Computed values

* a-InGaZnO₄ at a low density of 5.24 g/cm³, Zn atom (neighbours O at 1.93, 1.94 and 1.98 Å; H at 1.71 Å; nearest metal Zn at 2.87 Å; 1.71 Å from the defect) at an O vacancy holding one H (charge 0; as H on metal; the missing O was bonded to 2 Ga and 1 Zn; nearest metals Zn at 1.6 Å, Ga at 1.9 Å, Ga at 2.7 Å, Zn at 2.8 Å and Zn at 3.6 Å): LAK on r²SCAN geometries (remark: a learned potential made the glass; this form is never the stable one in HSE06) l = 0 component of the spin population in the atom's PAW augmentation sphere 0.006 electrons, atomic p spin population (PAW sphere) 0.009 electrons, net spin of d character in the atom's projector augmented-wave sphere 0.004 electrons